Computed values

PET-MAD-S 1.6 (machine-learned potential) run on CuCd2GaS4 (I-42m), (100)-plane biaxial strain: -2.4% finished: energy difference ΔE with respect to the unstrained lattice = 5.431 meV/atom, average of the two in-plane principal stresses (tension taken as positive) = -1.684 GPa